{"compound": "CrPd3Zn2", "space_group": "P4/mmm", "method": "DFT-PBE", "atomic volume [Å³ per atom]": 14.5}
{"compound": "CaAu2O4", "space_group": "I41/a", "method": "DFT-PBE", "formation energy from the elements [eV per atom]": -1.09}
{"compound": "Cd5OS4", "space_group": "I-4m2", "method": "DFT-HSE06", "theoretical min. direct gap [eV]": 1.74}
{"compound": "Fe3O4F", "space_group": "Cc", "method": "r²SCAN+U", "volumetric mass density [g/cm3]": 4.86, "energy above the convex hull of competing phases [meV/atom]": 43}
{"compound": "Cs2Ni3Se4", "space_group": "Fmmm", "method": "DD-r²SCANH with spin-orbit coupling", "offset of the lowest direct gap above the band gap computed with DD-r²SCANH [eV]": 0.31}
{"compound": "Rh2CoGa", "space_group": "Fm-3m", "method": "DFT-PBE", "maximum magnetic moment on an individual atom [Bohr magnetons]": 2.00, "net magnetization [T]": 0.65, "Fermi-level spin polarization magnitude [%]": 86, "E(lowest non-FM order) − E(FM) [meV per magnetic atom]": 41}
{"compound": "Ca2SiB7", "space_group": "Pmc21", "method": "DFT-r2SCAN", "volumetric mass density [g/cm3]": 2.65, "energy above the convex hull of competing phases [meV/atom]": 25, "cohesive energy E_c [eV per atom]": 5.68, "density of states at the Fermi level [per eV per atom]": 0.13}
{"compound": "ScOsSi", "space_group": "P-62m", "method": "DFT-PBE", "volumetric mass density [g/cm3]": 9.41, "energy above the convex hull of competing phases [meV/atom]": -94, "cohesive energy E_c [eV per atom]": 6.51, "density of states at the Fermi level [per eV per atom]": 0.26}